First-principles data

Crystal & Space group & System & Functional & Single-atom nitrogen binding energy in the host [eV] & ΔV on adding one N atom [Å3] & N-induced change in net cell magnetic moment (one atom added) [μB] \\
\hline
tetragonal Cu3AsTe4 & I-42m & N_i & r2SCAN+rVV10 & -2.30 & 7.7 & 0.00 \\